Calculated properties

Q: What does r2SCAN give for Ni2Fe3 (space group P4/mmm)?
A: The density of states N(E) averaged over approximately E_F ± 0.2 eV is 0.601 states/eV per atom, the spin polarisation near the Fermi level is -60.91 % and the maximum local spin moment is 3.018 Bohr magnetons.
As measured, Fe0.6Ni0.4 (alloy, Fm-3m) has an ordered moment of 2.44 μB (polycrystal, for Fe, 298 K, disordered, neutron scattering).

Task: estimate the r2SCAN+D3(BJ) result for C6H4Br2S (space group P2_1/c) (P = 1.5 GPa).
Answer: calculated minimum direct energy gap 2.655 eV